At the r²SCAN level, Zr7As2P2 [Imm2] shows a Re ε_r at 633 nm wavelength of 0.69 and an imaginary part of the relative permittivity at 633 nm of 17.